DFT results

crystal, space group, system, method, remark, formation enthalpy [eV]
TaTiCN, "P4/mmm, tetragonal", "point defect V_Ti^0, 32-atom supercell, referenced to the pure elements", DFT-PBEsol, doubtful: it includes the strain energy of another functional's geometry, 4.81